Calculated properties

Formula & System & Functional & Remark & net number of Mo atoms deposited per unit area per cycle at 100 °C [atoms/nm²] & net number of Si atoms deposited per unit area per cycle at 100 °C [atoms/nm²] & net number of Mo atoms deposited per unit area per cycle at 200 °C [atoms/nm²] & net number of Si atoms deposited per unit area per cycle at 200 °C [atoms/nm²] & net number of Mo atoms deposited per unit area per cycle at 300 °C [atoms/nm²] & net number of Si atoms deposited per unit area per cycle at 300 °C [atoms/nm²] \\
\hline
thermal ALD of MoSi2 on Mo/Si-terminated tetragonal MoSi2(110) from MoH2Cp2, then SiHCl3, then H2 & doses: 10 Pa for 2 s then 100 Pa for 10 s then 100 Pa for 10 s, with 5 s purges & a mean-field microkinetic model on RPBE//rev-vdW-DF2 (worse than guessing on published processes) & this model missed its lab check; the precursor already loosens a ligand as it lands; the model has no sink for the precursor's carbon, so any that stays limits growth; some by-products' volatility is assumed; no growth of MoSi2, with solid C favoured; that may be false, as this functional puts deposition too far uphill & 0.00 & 0.00 & 0.00 & 0.00 & 0.00 & 0.00 \\